Simulation summary

With r2SCAN+rVV10, we obtain for In3AlBi4 in P-43m a K_0 of 40 GPa.

With r²SCAN, we obtain for GeV2O5 in C2/c a K_0 of 220 GPa.

With r²SCAN, we obtain for RhPdZn2 in Fm-3m, cubic a K_0 of 181 GPa.

Calculations on Zr16N15 in Im-3m with r²SCAN yield a K_0 of 251 GPa.

Calculations on Ni4Pd11ZnSe2 in P4/mmm, tetragonal with r²SCAN yield a K_0 of 149 GPa.

Calculations on Heusler Co2FeGe in Fm-3m, cubic with r²SCAN yield a K_0 of 212 GPa.

Calculations on FePd2Be3 in P4/mmm, tetragonal with PBEsol yield a K_0 of 196 GPa.

With r²SCAN, we obtain for NaAg2Cu2Fe5Se10 in I-4, tetragonal a K_0 of 58 GPa.

Calculations on Cs2HgTe in Fm-3m with r2SCAN+rVV10 yield a K_0 of 15 GPa.

With r²SCAN, we obtain for K5Ag8ScF32 in P422, tetragonal a K_0 of 27 GPa.

With r2SCAN+rVV10, we obtain for NiCdZn in Imma, orthorhombic a K_0 of 127 GPa.

With r²SCAN, we obtain for BaB2C2 in I4/mcm, tetragonal a K_0 of 127 GPa.

Calculations on CoPd5Ge3 in Pmm2, orthorhombic with r²SCAN yield a K_0 of 158 GPa.

With r2SCAN+U, we obtain for CrVF5 in C2/c, monoclinic a K_0 of 42 GPa.

Calculations on Ca3Hf2O7 in Cmc21, orthorhombic with r²SCAN yield a K_0 of 150 GPa.

With r²SCAN, we obtain for CoAlSi in F-43m, cubic a K_0 of 160 GPa.